Simulation summary

compound  space group  case  measured  method  remark  ionization energy [eV]
Si3CGe2  I-4m2  (100) surface, 3.6 Å film  -  PBEsol  -  4.26
Ga3 P2 Sb1  No. 44  (0 1 0) surface, 18.2 Å film  -  PBEsol  -  4.58
MgHgS2  R3m  (11-20) surface, 4.1 Å film  -  PBE  -  6.13
As2 Ga3 In1 Sb2  No. 156  (11-20) surface, 4.3 Å film  -  r2SCAN  -  5.48
In5P3As2  R3m  (11-20) surface, 4.2 Å film  -  PBEsol  -  5.27
Al1 In2 Sb3  No. 156  (11-20) surface, 4.5 Å film  -  HSE06@PBE  -  5.19
Al1 Bi1 O3  No. 148  (11-20) surface, 7.6 Å film  -  PBEsol  -  5.95
GeSSe  -  sheet  -  revPBE  doubtful  5.99
Al1 Sb1  -  (1 1 0) surface, 13.1 Å film  ionisation energy = 5.22 eV (single crystal, (110) face, 2e+17 carriers per cm³, 300 K, p-type, photoemission threshold)  PBE  -  4.66
O1 S1 Zr1  No. 198  (0 0 1) surface, 11.3 Å film  -  HSE06@PBE  -  5.29
gamma-LiBO2  -  (1 1 0) surface, 4.5 Å film  -  rSCAN  -  6.56
Ge1 Sb4 Sn1 Te8  No. 12  free-standing 2D crystal, 2 layers  -  LDA  -  4.85